Simulation summary

formula & space group & functional & calculated smallest direct gap [eV] \\
\hline
C6H5FN2 & P-1 & EV93 & 3.732 \\